Al3Sc (space group Pm-3m), randomly placed Ag atoms on Al sites, 2.9 per 100 lattice sites, or 4% of the Al sites by DFT-PBEsol -> d_min(Ag–Ag) 2.92 Å, minimum Ag–Sc nearest-neighbor distance 2.91 Å, minimum Ag–Al nearest-neighbor distance 2.81 Å, d_min(Sc–Sc) 3.98 Å, minimum Sc–Al nearest-neighbor distance 2.82 Å, d_min(Al–Al) 2.84 Å